Calculated properties

Task: estimate the ωB97M-V/SMD//B3LYP-D4 result for the Hf(OH)3-OHf(OH)3 cluster model of HfO2 at the first transition state of hafnium–oxygen bond scission by HF2⁻ in water (4 further explicit waters, etchant at 1 mol/L, a path on which the metal first binds the new group; at this point: Hf-F forms).
Answer: WBI of the Hf–O bond to the leaving group 0.49, charge of the central Hf in Knizia's intrinsic atomic orbital scheme 1.74 e, partial charge on the leaving oxygen from intrinsic atomic orbital analysis -0.81 e and Wiberg index for the partially formed Hf-F bond 0.10